Calculated properties

| formula | case | theory | remark | result |
|---|---|---|---|---|
| a-In–Ga–Zn–O with cation ratio In:Ga:Zn = 2:1:2 | O atom (bonded to 2 In, 1 Ga and 1 Zn; 3.82 Å from the defect) at an O vacancy holding one H (charge -1; as H on metal; the missing O was bonded to 3 In; nearest metals In at 2.1 Å, In at 2.1 Å, In at 2.2 Å, Ga at 3.3 Å and In at 3.3 Å) | r2SCAN | such values missed their lab check; a learned potential made the glass; metals trap two of the electrons, and in HSE06 such forms are almost never as stable as charge +1 | quadrupole coupling C_Q of ¹⁷O -2.56 MHz; field-gradient asymmetry η 0.89 |
| clean (0001) facet of Ru | inhibitor layer of methanethiol (bound by MeSH → CH3S* + ½ H2), surface cell area 1.57 nm² | optB88-vdW//r2SCAN+rVV10 | r2SCAN+rVV10 missed its lab check on layers' densities and losses | reaction energy per added molecule (from 0 to 0.6 per nm²) -2.28 eV; reaction energy per added molecule (from 0.6 to 1.3 per nm²) -2.17 eV; reaction energy per added molecule (from 1.3 to 2.5 per nm²) -2.06 eV; reaction energy per added molecule (from 2.5 to 3.2 per nm²) -1.94 eV; reaction energy per added molecule (from 3.2 to 4.4 per nm²) -1.89 eV; reaction energy per added molecule (from 4.4 to 5.1 per nm²) -1.66 eV |
| gas-phase EI fragmentation pathway GeCl₂(NH₂)₂ + e⁻ → GeCl(NH₂)₂ + Cl⁺ + 2e⁻ | - | PBE0-D3(BJ)//ωB97X-D3(BJ) | not checked against measurements | thermochemical threshold energy at 0 K 17.02 eV |
| Si₄O₅N₂/Si(001) stack | interstitial H (charge -1; 1.4 Å into the Si from the interface; nearest its centre are H at 0.0 Å, Si at 1.6 Å and O at 2.3 Å) in a stack | PBEsol on HSE06 geometries | atoms' shifts narrowly missed their lab check; one small model of the interface | initial-state Si 2p binding-energy shift caused by the defect (one atom 1.6 Å from the defect's centre) -0.86 eV; initial-state O 1s binding-energy shift caused by the defect (one atom 2.3 Å from the defect's centre) -0.97 eV; initial-state Si 2p binding-energy shift caused by the defect (one atom 2.5 Å from the defect's centre) -0.32 eV; initial-state Si 2p binding-energy shift caused by the defect (one atom 2.6 Å from the defect's centre, the lower in value of 2 sorts there) -0.60 eV; initial-state Si 2p binding-energy shift caused by the defect (one atom 2.6 Å from the defect's centre, the higher in value of 2 sorts there) -0.42 eV; initial-state Si 2p binding-energy shift caused by the defect (one atom 2.7 Å from the defect's centre, the lower in value of 2 sorts there) -0.67 eV |